compound  system  method  remark  segregation energy from substitutional solution in the MoSi2 bulk (negative when the solute is bound) [eV]
S substituting for Si at the (211) twin boundary in C11b MoSi2  substituting on the most compressed Si site, one solute atom per 0.85 nm²  r2SCAN  not checked against measurements  -0.76